When the reaction Ga-O-H* + SiCl4 → Ga-O-SiCl3* + HCl (next cycle's ligand exchange; following O-H* + GaMe3 → O-GaMe2* + CH4 and then O-GaMe2* + H2O → O-GaMe(OH)* + CH4 and then O-GaMe(OH)* + H2O → O-Ga(OH)2* + CH4; the grafted Ga is bonded to one O and one OH of the surface) on α-cristobalite SiO2(101) with 4.9 single silanols per nm² (1.63 nm² cell) is calculated with r2SCAN+rVV10 (remark: the starting surface has a lower form), the E_HOMO − E_vac of the slab before the reaction step is -7.76 eV, the position of the initial slab's lowest empty electronic state relative to E_vac is -1.70 eV, the highest occupied orbital energy E_HOMO of the reacted slab (vacuum level at zero, any gaseous product desorbed) is -8.11 eV and the position of the reacted slab's lowest empty electronic state relative to E_vac after release of any product gas is -1.86 eV.